Compound	Symmetry	Case	Theory	Remark	Result
gaseous Cu(acac)(NH3)	-	name: (acetylacetonato)(ammine)copper	G0W0@ωB97X-D3(BJ)//ωB97X-D3(BJ)	not checked against measurements	binding energy of occupied level 7 (counted from the highest, with levels of like energy grouped) 11.7 eV; binding energy of occupied level 8 (counted from the highest, with levels of like energy grouped) 12.3 eV; binding energy of occupied level 9 (counted from the highest, with levels of like energy grouped) 13.0 eV; binding energy of occupied level 10 (counted from the highest, with levels of like energy grouped) 13.0 eV; binding energy of occupied level 11 (counted from the highest, with levels of like energy grouped) 13.7 eV; binding energy of occupied level 12 (counted from the highest, with levels of like energy grouped) 13.8 eV
tetragonal Al<sub>3</sub>Zr	I4/mmm	free-standing (110) slab, 1.27 nm thick,, D0₂₃ structure, 9 atomic layers, Al-terminated on both faces, 300 K, current along [1-10]	DFT (r2SCAN)	not checked against measurements	ballistic conductance per width (Fermi level shifted by -0.2 eV) 4.75 G₀/nm; ballistic conductance per width (Fermi level shifted by -0.1 eV) 4.37 G₀/nm; ballistic conductance per width (Fermi level shifted by +0.1 eV) 4.41 G₀/nm; ballistic conductance per width (Fermi level shifted by +0.2 eV) 5.05 G₀/nm
monoclinic HfO2	P21/c	Ba on Hf's site next to a vacancy of O, charge +1, spin 1/2, on the O site with 3 Hf at a mean 2.08 Å, about C1 symmetry, nucleus: Hf with 7 O at 2.02 to 2.32 Å, 4.81 Å from the atom with the most spin	DD-PBE0 on HSE06 geometries	this charge is never the stable one; the isotropic part lacks core polarization	isotropic ¹⁷⁷Hf hyperfine coupling a -0.71 MHz; axial ¹⁷⁷Hf hyperfine coupling b (A∥ = a + 2b) 0.05 MHz
amorphous Si<sub>3</sub>N<sub>4</sub> with one added Fe atom	-	E<sub>F</sub> at midgap	HSE06 on r²SCAN geometries	not checked against measurements; a learned potential made the glass; the guest binds to a flaw of the glass in some cells	most stable charge state 1 e
CuAu-I ordered InGaAs<sub>2</sub>	-	V<sub>As</sub>-Be<sub>Ga</sub> associate, In and Ga in alternate (001) planes (the real alloy is mostly random), charge 0, Cs symmetry, atom: the defect's Be, with 3 As as neighbours	DFT (r2SCAN)	-	on-site force constant (stiffest axis, with all other atoms held) 8.85 eV/Å²; on-site force constant (middle axis, with all other atoms held) 8.38 eV/Å²; on-site force constant (softest axis, with all other atoms held) 2.73 eV/Å²
monoclinic ZrO<sub>2</sub>	P2<sub>1</sub>/c	Si<sub>Zr</sub>-Nb<sub>Zr</sub> associate, charge +1, C1 symmetry, local vibrational mode: the 2nd highest of 2, mainly a stretch of O-Si	DFT (r2SCAN)	its lab check passed, but had no case like this	harmonic wavenumber 871 cm-1; harmonic wavenumber (³⁰Si in place of ²⁸Si at the defect's Si) 863 cm-1; harmonic wavenumber (¹⁸O in place of ¹⁶O at an O 1.65 Å from the defect's Si) 842 cm-1
the reaction SiHCl3* → SiCl3* + H* on Si-terminated tetragonal WSi2(112) precovered with 14.5 Si per nm²	-	1.24 nm² cell	harmonic transition-state theory on RPBE//rev-vdW-DF2	the surface itself rearranges; the search may have missed a lower arrangement of the layer	log10 of the backward rate constant in s⁻¹ (300 °C, per site at unit coverages) -4.8
Si(110) covered with hydrogen except at the reacting site	-	band of the symmetric B-H stretch of BH2 bonded to two Ge (one mode per cell) at the reacting site after the step B2H6(g) → BH3* + BH3(g) (at two bonded surface atoms (bare Ge and bare Ge)), slab model with a cell area of 1.3 nm²	rev-vdW-DF2	not checked against measurements; the product may have lower forms	infrared intensity (per cell, field normal to the surface) 15 km/mol